Simulation summary

r²SCAN+rVV10 run on C10H10F2N6O6 (space group P21/c) finished: splitting of the top two valence bands = 0.00 eV
r²SCAN+rVV10 run on Cs2 K1 Na1 Te2 (space group Ibam, orthorhombic) finished: splitting of the top two valence bands = 0.00 eV
DFT (r2SCAN) run on K1 O2 Pa1 S1 (space group P4mm, tetragonal) finished: splitting of the top two valence bands = 0.00 eV
DFT (r2SCAN) run on Ba4 F10 Sn1 (space group I4/m, tetragonal) finished: splitting of the top two valence bands = 2.09 eV
r²SCAN+rVV10 run on Ag2 K2 Se4 Sn1 (space group P2/c, monoclinic) finished: splitting of the top two valence bands = 0.00 eV
DFT (r2SCAN) run on pavonite (AgBi3S5) finished: splitting of the top two valence bands = 0.28 eV
DFT (r2SCAN) run on Lu2Hf2O7 (space group C2/m) finished: splitting of the top two valence bands = 0.33 eV
r²SCAN+rVV10 run on Br1 Cl1 Sb2 Se2 (space group P3m1, trigonal) finished: splitting of the top two valence bands = 0.51 eV
DFT (r2SCAN) run on TlHF2 (space group I4/mcm) finished: splitting of the top two valence bands = 0.07 eV
r²SCAN+rVV10 run on C5H12ClN3O2 (space group P21) finished: splitting of the top two valence bands = 0.00 eV
DFT (r2SCAN) run on F6 Hf1 Hg3 Se2 (space group P-3m1, trigonal) finished: splitting of the top two valence bands = 0.00 eV
DFT (r2SCAN) run on LaTiO3Br (space group C2/m) finished: splitting of the top two valence bands = 0.00 eV